First-principles data

the ZrHf3O8 (10-2) surface (space group P-1) (top layer 4 O, then 2 O) was studied in r2SCAN meta-GGA, where its energy of filled surface states above the top of the valence band equals 0.21 eV and its directionally averaged tensile surface stress equals 0.2 N/m.
The point defect Se_Cl in tungsten(VI) dichloride dioxide (WO2Cl2) (space group Pmc21) was studied in HSE06 hybrid DFT (remark: further charges may be stable), where its trap level Et − Ev (0/-1) equals 2.37 eV and its trap depth Ec − Et (0/-1) equals 0.83 eV.
Ti vacancy in Li3TlTiS4 (space group P-43m) was studied in r2SCAN+rVV10 with HSE06 band edges (remark: further charges may be stable), where its trap level Et − Ev (-2/-4) equals 3.35 eV and its trap depth Ec − Et (-2/-4) equals 0.25 eV.
the Zr3HfN4 (01-18) surface (space group R-3m) (top layer Zr3HfN4, then Zr3HfN4) was studied in r2SCAN meta-GGA, where its directionally averaged tensile surface stress equals 4.1 N/m.